Calculated properties

According to DFT-PBEsol, the (001) surface of BaCa₂Sn (Cmcm) (t_film = 4.5 Å) has a theoretical band gap of 0.00 eV. According to DFT-HSE06, Rb₂SrCr₂O₈ (R3̄m) has a theoretical band gap of 4.51 eV. According to DFT-HSE06, the (110) surface of SnPtGe (F4̄3m) (t_film = 8.8 Å) has a theoretical band gap of 0.00 eV. According to r2SCAN+D3(BJ), a sheet of HfZrTi2S8 (C2/m) (1 layer) has a theoretical band gap of 0.73 eV. At the HISS level, HfB (Cmcm) shows a theoretical band gap of 0.00 eV. In experiments on HfB (phase not stated), the band gap is 0 eV (a metal, no gap). At the DFT-HSE06 level, the (110) surface of Ba₂FeBiO₆ (Fm3̄m) (t_film = 8.7 Å) (remark: not the ground state) shows a theoretical band gap of 1.80 eV. At the r2SCAN+SOC level, the (100) surface of Au₄Cu₅Zn (C2/m) (t_film = 13.4 Å) shows a theoretical band gap of 0.00 eV. At the HSEsol+SOC level, Bi2Sb2S3Te3 (Pm) shows a theoretical band gap of 0.00 eV.